DFT results

1. α-quartz SiO2(0001) hydroxylated with 9.7 geminal silanols per square nanometre, reaction O-H* + AlMe3 → O-AlMe2* + CH4 (first ligand exchange), 1.44 nm² cell: RPBE//r2SCAN+rVV10 (remark: not checked against measurements) precursor-state adsorption energy before reaction (negative = bound) 0.09 eV, reaction energy from separated reactants to separated products -1.54 eV, energy change from the separated reactants to the separated products, at the energetically preferred site found -1.98 eV, reaction energy from separated reactants to adsorbed products, before desorption -1.39 eV, product desorption energy -0.15 eV
2. bare Ge(111)-(2×2) surface with adatoms, reaction P(SiH3)3(g) → P(SiH3)2* + SiH3* (dissociative adsorption; P(SiH3)2 goes to the Ge adatom and SiH3 to the Ge rest atom) at an adatom and the nearest rest atom (bare Ge and bare Ge), 1.66 nm² cell: RPBE//r2SCAN+rVV10 (remark: not checked against measurements) precursor-state adsorption energy before reaction (negative = bound) 0.58 eV, E_rxn (product vs. separated reactants) -0.45 eV
3. Si(100)-(2×1), with one H on each dimer atom, etch step (*Si)2(*SiH)Si• + HCl(g) → (*Si)2(*SiH)SiCl + H(g) (the dangling bond taking Cl from HCl), 1.18 nm² cell: rev-vdW-DF2//r2SCAN+rVV10 (remark: not checked against measurements) adsorption energy of the pre-reaction complex (negative if exothermic) -0.25 eV, reaction energy from separated reactants to separated products 0.41 eV, reaction energy from separated reactants to adsorbed products 0.38 eV, desorption energy of the gas-phase product 0.03 eV